Computed values

* Ru2PSb (space group Pmn2_1), (010) face, 19.4-Å-thick slab: r2SCAN+SOC density of states N(E) averaged over approximately E_F ± 0.2 eV 0.614 states/eV per atom
* Al5P2As3 (space group R3m), (11-20) surface, 8.0 Å film: PBE+D4 ionisation energy 5.44 eV